Calculated properties

Calculations on In₄Rh₃Ru [No. 123] with DFT (r2SCAN) yield an incompressibility of 174 GPa. Calculations on Sr4TiN4 [P-1] with DFT (r2SCAN) yield an incompressibility of 79 GPa. With r2SCAN+U, we obtain for Cr₂Si₂O₇ [No. 12] an incompressibility of 194 GPa. Calculations on AlZrAu₂ [No. 225] with DFT (r2SCAN) yield an incompressibility of 151 GPa. Calculations on NiBa₂F₆ [No. 164] with r2SCAN+U yield an incompressibility of 81 GPa. With DFT (r2SCAN), we obtain for VCr2Ir3 [Cmmm] an incompressibility of 259 GPa. Calculations on SrAlP [Pnma] with DFT (r2SCAN) yield an incompressibility of 56 GPa. With r2SCAN+rVV10, we obtain for SnTe₂Se₆ [No. 12] an incompressibility of 30 GPa. Calculations on CeLa₃Rb₄Se₈ [No. 166] with r2SCAN+rVV10 yield an incompressibility of 36 GPa. Calculations on Y2MgRu [P4/mmm] with DFT (r2SCAN) yield an incompressibility of 58 GPa. Calculations on Y2RuGeSi [C2/m] with DFT (r2SCAN) yield an incompressibility of 105 GPa. Calculations on La₈AsP₃Se₄ [No. 166] with r2SCAN+rVV10 yield an incompressibility of 76 GPa. With r2SCAN+rVV10, we obtain for AgBa₈O₂ [No. 15] an incompressibility of 10 GPa. Calculations on AlMg₁₁Y [No. 12] with DFT (r2SCAN) yield an incompressibility of 44 GPa. With DFT (r2SCAN), we obtain for NiCoBaAs₂ [No. 119] an incompressibility of 73 GPa. With DFT (r2SCAN), we obtain for Zn₁₀Ni₂Ca [No. 69] an incompressibility of 94 GPa.